Computed values

Task: estimate the HSE06 ΔSCF on r²SCAN geometries result for the complex formed by La replacing Zr and Y replacing Hf in HZO (No. 7) (polar orthorhombic phase, Hf and Zr in alternate (001) planes, charge 0, atom: Y with 7 O at 2.20 to 2.34 Å, part of the defect) (remark: such values missed their lab check, which had only other elements).
Answer: core-level Y 3d binding-energy shift (relative to Y on Hf's site at charge -1) 0.21 eV

Task: estimate the HSE06 ΔSCF on r²SCAN geometries result for the complex formed by Y replacing Hf and the H interstitial in zircon-type hafnium silicate (charge 0, atom: Y with 8 O at 2.15 to 2.40 Å and 1 H at 2.53 Å, part of the defect) (remark: such values missed their lab check, which had only other elements).
Answer: core-level Y 3d binding-energy shift (relative to Y on Hf's site at charge -1) 0.53 eV

Q: What does PBEsol ΔSCF on r²SCAN geometries give for the complex formed by Y replacing Hf and the Cu interstitial in monoclinic hafnium oxide (No. 14) (charge +2, atom: Y with 7 O at 2.16 to 2.34 Å, part of the defect) (remark: such values missed their lab check, which had only other elements)?
A: The core-level Y 3d binding-energy shift (relative to Y on Hf's site at charge -1) is 0.83 eV.

Task: estimate the HSE06 ΔSCF on r²SCAN geometries result for the complex formed by Zr replacing Y and an O monovacancy in cubic yttrium oxide (charge +1, on the Y site with 6 O at 2.25 to 2.33 Å, atom: Y with 5 O at 2.23 to 2.29 Å, 2.3 Å from the defect) (remark: such values missed their lab check, which had only other elements).
Answer: core-level Y 3d binding-energy shift (relative to the same site in the perfect crystal) 0.02 eV and core-level Y 3d binding-energy shift (relative to the mean over Y's sites in the perfect crystal) 0.10 eV